Simulation summary

1. the aqueous conversion of [Cu(C6H4NO2)(H2O)4]⁺ (octahedral, doublet, ligand bound by 1 carboxyl O and 1 ring N) to [Cu(C6H4NO2)(H2O)3]⁺ (square pyramidal, doublet, ligand bound by 1 carboxyl O and 1 ring N), balanced by liquid water; ligand, in any protonation state: picolinate: LC-ωPBE-D3(BJ)/SMD//B3LYP-D4 with no outer waters (remark: not checked against measurements) standard Gibbs energy change at 25 °C -7.3 kJ/mol
2. aqueous conversion of [VF3(H2O)3]⁻ (octahedral, quartet) to [VF3(H2O)2]⁻ (square pyramidal, quartet), balanced by liquid water: PBE0-D3(BJ)/SMD//B3LYP-D4 with no outer waters (remark: not checked against measurements) standard Gibbs energy change at 25 °C 9.8 kJ/mol
3. aqueous conversion of [Ru(C3H2O4)2(H2O)2]⁻ (octahedral, doublet, ligand bound by 4 carboxyl O) to [Ru(C3H2O4)(C3H3O4)(OH)(H2O)2]⁻ (octahedral, doublet, ligand bound by 3 carboxyl O, protonated at carboxyl O), balanced by liquid water; ligand, in any protonation state: malonate: ωB97M-V/SMD//B3LYP-D4 with no outer waters (remark: not checked against measurements) standard Gibbs energy change at 25 °C 30.6 kJ/mol
4. aqueous conversion of [Ta(H3SiO4)2(OH)3(H2O)] (distorted octahedral, singlet, ligand bound by 2 O, protonated at O ×6) to [TaO(H3SiO4)2(OH)(H2O)2] (octahedral, singlet, ligand bound by 2 O, protonated at O ×6), balanced by liquid water; ligand, in any protonation state: silicate: ωB97M-V/SMD//B3LYP-D4 with no outer waters (remark: not checked against measurements) standard Gibbs energy change at 25 °C 13.1 kJ/mol
5. the aqueous conversion of [Ta(O2)(OH)3(H2O)2] (distorted pentagonal bipyramidal, singlet, ligand bound by 2 O) to [Ta(O2)(OH)3(H2O)] (octahedral, singlet, ligand bound by 2 O), balanced by liquid water; ligand, in any protonation state: peroxide: r²SCAN-D4/SMD//B3LYP-D4 with no outer waters (remark: not checked against measurements) standard Gibbs energy change at 25 °C 12.1 kJ/mol
6. aqueous conversion of [In(HP2O7)(OH)(H2O)3]⁻ (octahedral, singlet, ligand bound by 2 phosphoryl O, protonated at phosphoryl O) to [In(HP2O7)(OH)(H2O)2]⁻ (trigonal bipyramidal, singlet, ligand bound by 2 phosphoryl O, protonated at phosphoryl O), balanced by liquid water; ligand, in any protonation state: pyrophosphate: ωB97M-V/SMD//B3LYP-D4 with no outer waters (remark: not checked against measurements) standard Gibbs energy change at 25 °C 17.0 kJ/mol
7. aqueous conversion of [InF3(OH)(H2O)2]⁻ (octahedral, singlet) to [InF3(OH)]⁻ (tetrahedral, singlet), balanced by liquid water: PBE0-D3(BJ)/SMD//B3LYP-D4 with no outer waters (remark: not checked against measurements) standard Gibbs energy change at 25 °C -3.5 kJ/mol
8. aqueous conversion of [Co(HO2)3(H2O)3]⁻ (octahedral, quartet, ligand bound by 3 O, protonated at O ×3) to [Co(HO2)3(H2O)]⁻ (tetrahedral, quartet, ligand bound by 3 O, protonated at O ×3), balanced by liquid water; ligand, in any protonation state: peroxide: ωB97M-V/SMD//B3LYP-D4 with no outer waters (remark: not checked against measurements) standard Gibbs energy change at 25 °C -8.4 kJ/mol
9. aqueous conversion of [Co(H2O2)(O2)(H2O)4]⁺ (octahedral, quintet, ligand bound by 1 O and 1 OH, protonated at O and coordinated O) to [Co(HO2)2(H2O)4]⁺ (octahedral, singlet, ligand bound by 2 O, protonated at O ×2), balanced by liquid water; ligand, in any protonation state: peroxide: LC-ωPBE-D3(BJ)/SMD//B3LYP-D4 with no outer waters (remark: not checked against measurements; a ligand is largely a radical, so the oxidation state is only formal) standard Gibbs energy change at 25 °C 72.6 kJ/mol
10. aqueous conversion of [Ge(C4H3O6)(OH)3]²⁻ (trigonal bipyramidal, singlet, ligand bound by 1 alcohol O and 1 carboxyl O, protonated at alcohol O) to [Ge(C4H3O6)(OH)3(H2O)]²⁻ (octahedral, singlet, ligand bound by 1 alcohol O and 1 carboxyl O, protonated at alcohol O), balanced by liquid water; ligand, in any protonation state: L-tartrate: ωB97M-V/SMD//B3LYP-D4 with 12 explicit outer waters and a learned potential's vibrations (remark: not checked against measurements; unsure by about 10 kJ/mol) standard Gibbs energy change at 25 °C 2.0 kJ/mol
11. aqueous conversion of [Cu(CN)(H2O)3] (roughly tetrahedral, singlet, ligand bound by 1 C) to [Cu(CN)(H2O)] (linear, singlet, ligand bound by 1 C), balanced by liquid water; ligand, in any protonation state: cyanide: r²SCAN-D4/SMD//B3LYP-D4 with no outer waters (remark: not checked against measurements) standard Gibbs energy change at 25 °C 3.0 kJ/mol
12. aqueous conversion of [Cu(C2H2N3)(H2O)] (linear, singlet, ligand bound by 1 ring N) to [Cu(C2H3N3)(OH)] (linear, singlet, ligand bound by 1 ring N, protonated at ring N), balanced by liquid water; ligand, in any protonation state: 1,2,3-triazole: LC-ωPBE-D3(BJ)/SMD//B3LYP-D4 with no outer waters (remark: not checked against measurements) standard Gibbs energy change at 25 °C 0.8 kJ/mol
13. aqueous conversion of [Ta(C4H4O6)(OH)3(H2O)] (distorted octahedral, singlet, ligand bound by 1 alcohol O and 1 carboxyl O, protonated at alcohol O and carboxyl O) to [Ta(C4H3O6)(OH)2(H2O)] (octahedral, singlet, ligand bound by 1 alcohol O and 2 carboxyl O, protonated at alcohol O), balanced by liquid water; ligand, in any protonation state: L-tartrate: PBE0-D3(BJ)/SMD//B3LYP-D4 with no outer waters (remark: not checked against measurements) standard Gibbs energy change at 25 °C 36.7 kJ/mol
14. aqueous conversion of [Hf(C3H2O4)(H2O)6]²⁺ (square antiprismatic, singlet, ligand bound by 2 carboxyl O) to [Hf(C3H3O4)(OH)(H2O)5]²⁺ (dodecahedral, singlet, ligand bound by 2 carboxyl O, protonated at carboxyl O), balanced by liquid water; ligand, in any protonation state: malonate: ωB97M-V/SMD//B3LYP-D4 with 12 explicit outer waters and a learned potential's vibrations (remark: not checked against measurements; unsure by about 10 kJ/mol) standard Gibbs energy change at 25 °C 26.0 kJ/mol
15. aqueous conversion of [SnF2(H2O)] (distorted trigonal pyramidal, singlet) to [SnF2(H2O)2] (seesaw, singlet), balanced by liquid water: r²SCAN-D4/SMD//B3LYP-D4 with no outer waters (remark: not checked against measurements) standard Gibbs energy change at 25 °C 1.5 kJ/mol
16. aqueous conversion of [NbO(C2O4)(OH)(H2O)2] (distorted octahedral, singlet, ligand bound by 2 carboxyl O) to [NbO(C2HO4)(OH)2(H2O)2] (octahedral, singlet, ligand bound by 1 carboxyl O, protonated at carboxyl O), balanced by liquid water; ligand, in any protonation state: oxalate: PBE0-D3(BJ)/SMD//B3LYP-D4 with no outer waters (remark: not checked against measurements) standard Gibbs energy change at 25 °C 16.9 kJ/mol
17. aqueous reaction [HfCl2(OH)3(H2O)]⁻ (OC-6, S = 0) → [HfCl2(OH)3]⁻ (TBPY-5, S = 0), balanced by liquid water: PBE0-D3(BJ)/SMD//B3LYP-D4 with no outer waters (remark: not checked against measurements) standard Gibbs energy change at 25 °C 13.2 kJ/mol
18. aqueous conversion of [Hf(NO2)(OH)3(H2O)2] (distorted octahedral, singlet, ligand bound by 1 O) to [Hf(NO2)(OH)3(H2O)3] (pentagonal bipyramidal, singlet, ligand bound by 1 N), balanced by liquid water; ligand, in any protonation state: nitrite: PBE0-D3(BJ)/SMD//B3LYP-D4 with no outer waters (remark: not checked against measurements) standard Gibbs energy change at 25 °C 37.3 kJ/mol
19. aqueous conversion of [Cu(C7H6N2)(H2O)2]⁺ (distorted T-shaped, singlet, ligand bound by 1 ring N, protonated at ring N) to [Cu(C7H6N2)(H2O)]⁺ (linear, singlet, ligand bound by 1 ring N, protonated at ring N), balanced by liquid water; ligand, in any protonation state: benzimidazole: PBE0-D3(BJ)/SMD//B3LYP-D4 with no outer waters (remark: not checked against measurements) standard Gibbs energy change at 25 °C -3.6 kJ/mol
20. the aqueous conversion of [Co(C2H5O7P2)(H2O)4]⁻ (octahedral, quartet, ligand bound by 2 phosphoryl O, protonated at alcohol O and phosphoryl O) to [Co(C2H5O7P2)(H2O)3]⁻ (octahedral, quartet, ligand bound by 3 phosphoryl O, protonated at alcohol O and phosphoryl O), balanced by liquid water; ligand, in any protonation state: 1-hydroxyethane-1,1-diphosphonate: ωB97M-V/SMD//B3LYP-D4 with no outer waters (remark: not checked against measurements) standard Gibbs energy change at 25 °C 5.7 kJ/mol
21. aqueous conversion of [Cd(C2H2N3)(H2O)5]⁺ (octahedral, singlet, ligand bound by 1 ring N) to [Cd(C2H2N3)(H2O)4]⁺ (trigonal bipyramidal, singlet, ligand bound by 1 ring N), balanced by liquid water; ligand, in any protonation state: 1,2,4-triazole: r²SCAN-D4/SMD//B3LYP-D4 with no outer waters (remark: not checked against measurements) standard Gibbs energy change at 25 °C 6.1 kJ/mol
22. aqueous conversion of [Y(C2H3O2)(H2O)6]²⁺ (dodecahedral, singlet, ligand bound by 2 carboxyl O) to [Y(C2H3O2)(H2O)7]²⁺ (square antiprismatic, singlet, ligand bound by 1 carboxyl O), balanced by liquid water; ligand, in any protonation state: acetate: LC-ωPBE-D3(BJ)/SMD//B3LYP-D4 with no outer waters (remark: not checked against measurements) standard Gibbs energy change at 25 °C 7.9 kJ/mol
23. aqueous reaction [HfF3(OH)2(H2O)]⁻ (OC-6, S = 0) → [HfF3(OH)2]⁻ (TBPY-5, S = 0), balanced by liquid water: ωB97M-V/SMD//B3LYP-D4 with no outer waters (remark: not checked against measurements) standard Gibbs energy change at 25 °C 18.2 kJ/mol
24. aqueous conversion of [Y(HO2)(H2O)6]²⁺ (distorted dodecahedral, singlet, ligand bound by 1 O and 1 OH, protonated at coordinated O) to [Y(HO2)(H2O)8]²⁺ (capped square antiprismatic, singlet, ligand bound by 1 O, protonated at O), balanced by liquid water; ligand, in any protonation state: peroxide: r²SCAN-D4/SMD//B3LYP-D4 with no outer waters (remark: not checked against measurements) standard Gibbs energy change at 25 °C 33.3 kJ/mol
25. aqueous conversion of [Zn(C4H2O4)(H2O)5] (octahedral, singlet, ligand bound by 1 carboxyl O) to [Zn(C4H2O4)(H2O)3] (trigonal bipyramidal, singlet, ligand bound by 2 carboxyl O), balanced by liquid water; ligand, in any protonation state: maleate: PBE0-D3(BJ)/SMD//B3LYP-D4 with no outer waters (remark: not checked against measurements) standard Gibbs energy change at 25 °C -4.0 kJ/mol
26. the aqueous conversion of [Ce(NH2OH)(H2O)7]³⁺ (dodecahedral, doublet, ligand bound by 1 O on N, protonated at amine N) to [Ce(NH2OH)(H2O)8]³⁺ (capped square antiprismatic, doublet, ligand bound by 1 O on N, protonated at amine N), balanced by liquid water; ligand, in any protonation state: hydroxylamine: LC-ωPBE-D3(BJ)/SMD//B3LYP-D4 with no outer waters (remark: not checked against measurements) standard Gibbs energy change at 25 °C 3.2 kJ/mol
27. aqueous conversion of [Ru(C4H4O5)(H2O)4]⁺ (octahedral, doublet, ligand bound by 1 alcohol O and 1 carboxyl O, protonated at carboxyl O) to [Ru(C4H5O5)(OH)(H2O)4]⁺ (octahedral, doublet, ligand bound by 1 carboxyl O, protonated at alcohol O and carboxyl O), balanced by liquid water; ligand, in any protonation state: L-malate: LC-ωPBE-D3(BJ)/SMD//B3LYP-D4 with no outer waters (remark: not checked against measurements) standard Gibbs energy change at 25 °C 29.7 kJ/mol
28. aqueous conversion of [Ti(C2H4NO2)(OH)3(H2O)] (distorted octahedral, singlet, ligand bound by 1 amine N and 1 carboxyl O) to [Ti(C2H4NO2)(OH)3] (trigonal bipyramidal, singlet, ligand bound by 1 amine N and 1 carboxyl O), balanced by liquid water; ligand, in any protonation state: glycinate: LC-ωPBE-D3(BJ)/SMD//B3LYP-D4 with no outer waters (remark: not checked against measurements) standard Gibbs energy change at 25 °C 5.7 kJ/mol
29. the aqueous conversion of [PbCl3]⁻ (trigonal pyramidal, singlet) to [PbCl3(H2O)]⁻ (seesaw, singlet), balanced by liquid water: LC-ωPBE-D3(BJ)/SMD//B3LYP-D4 with no outer waters (remark: not checked against measurements) standard Gibbs energy change at 25 °C 28.9 kJ/mol
30. the aqueous conversion of [CoCl(H2O)5]²⁺ (octahedral, singlet) to [CoCl(H2O)5]²⁺ (octahedral, quintet): r²SCAN-D4/SMD//B3LYP-D4 with no outer waters (remark: not checked against measurements) standard Gibbs energy change at 25 °C 19.0 kJ/mol
31. aqueous conversion of [Si(C4H5O6)(OH)3] (tetrahedral, singlet, ligand bound by 1 alcohol O, protonated at alcohol O and carboxyl O ×2) to [Si(C4H4O6)(OH)2] (tetrahedral, singlet, ligand bound by 2 alcohol O, protonated at carboxyl O ×2), balanced by liquid water; ligand, in any protonation state: L-tartrate: ωB97M-V/SMD//B3LYP-D4 with no outer waters (remark: not checked against measurements) standard Gibbs energy change at 25 °C 9.7 kJ/mol
32. aqueous conversion of [Fe(C2H2N3)(H2O)5]⁺ (octahedral, quintet, ligand bound by 1 ring N) to [Fe(C2H3N3)(OH)(H2O)3]⁺ (trigonal bipyramidal, quintet, ligand bound by 1 ring N, protonated at ring N), balanced by liquid water; ligand, in any protonation state: 1,2,4-triazole: PBE0-D3(BJ)/SMD//B3LYP-D4 with no outer waters (remark: not checked against measurements) standard Gibbs energy change at 25 °C 11.6 kJ/mol